DFT results

YLaAl₄ in F4̄3m
functional: DFT-HSE06
heat of formation: -0.57 eV/atom

ZrCdCu in P6̄m2
functional: DFT-HSE06
remark: doubtful: it includes the strain energy of another functional's geometry
heat of formation: -0.05 eV/atom

Hf2TiN3 in I4/mmm
functional: DFT (LDA)
heat of formation: -2.19 eV/atom

K₂HfTaO₆ in Fm3̄m
functional: DFT-PBEsol
heat of formation: -2.65 eV/atom

In₃AlP₃As in Amm2
functional: DFT-HSE06
heat of formation: -0.42 eV/atom

Hf₃ON in R3m
functional: r2SCAN+D3(BJ)-ATM
heat of formation: -1.84 eV/atom

Nb4GePN2 in P-6m2
functional: r2SCAN-L
heat of formation: -0.85 eV/atom

W₄V₂CN₅ in P3m1
functional: DFT (LDA)
remark: doubtful: it includes the strain energy of another functional's geometry
heat of formation: -0.71 eV/atom

Mo3SnS7Se in P3m1
functional: PET-OMat-S (machine-learned potential)
remark: doubtful: it includes the strain energy of another functional's geometry
heat of formation: -0.58 eV/atom

ordered LuTe₀.₅S₀.₅ in R3̄m
functional: optB88-vdW
heat of formation: -1.59 eV/atom

VGa in Cmcm
functional: MACE-MPA-0 (machine-learned potential)
heat of formation: -0.14 eV/atom

Nb₃S₅Te in Cm
functional: r2SCAN+D3(BJ)
heat of formation: -1.15 eV/atom

CaTaIr in P4/nmm
functional: DFT-r2SCAN
heat of formation: -0.50 eV/atom

LaRh₂SiAs in I4mm
functional: AM05
heat of formation: -1.06 eV/atom

Cs₂N₃I in P4/mbm
functional: DFT-r2SCAN
heat of formation: -0.80 eV/atom

Ti₃Pd₅ in P4/mmm
functional: BEEF-vdW
heat of formation: -0.56 eV/atom